First-principles data

| crystal | symmetry | functional | formation energy [eV atom⁻¹] | expt. |
|---|---|---|---|---|
| ScCu₂Si₂ | I4/mmm | r2SCAN meta-GGA | -0.5 | - |
| Sr₇Pd₅Pt₁₂ | P-43m | r2SCAN meta-GGA | -0.8 | - |
| Mg2GeO4 | Imma | r²SCAN+rVV10 | -2.6 | - |
| Hf₃CO₄ | R-3m | r2SCAN meta-GGA | -3.0 | - |
| Ca3EuSe2S2 | I4/mmm | r²SCAN+rVV10 | -2.4 | - |
| Cu₂ThTi₂O₇ | Pnnm | HSE06 hybrid DFT | -2.7 | - |
| Nb5MoSb2 | P-4m2 | r2SCAN meta-GGA | -0.3 | - |
| NbMo₂O₆ | P4₂/mnm | r²SCAN+rVV10 | -2.3 | - |
| GdZn₈In₁₄AlSn₈Sb₃₂ | P-4 | r²SCAN+rVV10 | -0.1 | - |
| InClF₂ | P-1 | r²SCAN+rVV10 | -2.3 | - |
| CdZn₃S₄ | I-42m | r2SCAN meta-GGA | -0.9 | - |
| Ba24In16GaP31 | P1 | HSEsol | -0.9 | - |
| MoGa6Al7Sb6As7O | P1 | r²SCANh | -0.4 | - |
| Cs₂NaAlAs₂ | Ibam | r²SCAN+rVV10 | -0.8 | - |
| KY₄Ge₅ | Pmma | r2SCAN meta-GGA | -0.8 | - |
| Sc3Mn3Al7Si5 | P63/mmc | r2SCAN meta-GGA | -0.5 | - |
| CoSbSe | Pmn21 | r²SCAN+D3 | -0.3 | - |
| LiCuMgSiS4 | P21 | r2SCAN meta-GGA | -1.1 | - |
| SrSO₄ | P2₁2₁2₁ | HSE06 hybrid DFT | -2.3 | SrSO4 (celestite, Pnma): formation enthalpy -1453.2 kJ/mol, or -2.5102 eV/atom (298.15 K) |
| ZrRh₂ | Pnma | r2SCAN meta-GGA | -0.8 | - |
| Cs4BeGa3Ti3O12(AsO4) | P1 | HSE06 hybrid DFT | -2.4 | - |
| Ta₂MoTe₆ | C2/m | r²SCAN+D4 | -0.4 | - |
| BiCuSc₂Mo₆O₂₄ | P2₁ | r2SCAN meta-GGA | -2.2 | - |
| orthorhombic InS | - | DFT (PBEsol) | -0.5 | formation enthalpy -32 kcal/mol (298 K) |
| La₄ZnTe₃ | Pm-3m | r²SCAN+rVV10 | -1.4 | - |
| Mg15AlGe16CSb31 | P1 | HSEsol | -0.1 | - |
| Na₁₅CuSi₁₆O₁₆N₁₆ | P1 | r2SCAN meta-GGA | -1.9 | - |
| Al₂TeSe₂ | Cc | r²SCAN+rVV10 | -0.8 | - |
| K₂SiTeO₆ | R3 | r²SCAN+rVV10 | -2.0 | - |
| Cd2In2Se5 | R3m | r²SCAN+rVV10 | -0.7 | - |
| Zn23GeMo8N32 | Cm | r²SCANh | -0.3 | - |
| Zr₆AgAu₂ | Fmmm | r2SCAN meta-GGA | -0.3 | - |